First-principles data

Crystal & Symmetry & Method & Effective density of states for holes at T = 300 K [per cm³] & E(VB) − E(VB−1) in the spin channel of the valence-band maximum [eV] & Separation of the valence-band edges of the two spin channels [eV] \\
\hline
V2O3F & Amm2, no. 38 & r2SCAN+U & 4.7e+19 & 0.24 & 1.78 \\
Li3Ca2IrO6 & C2/m, no. 12 & r2SCAN & 8.6e+20 & 1.40 & 0.30 \\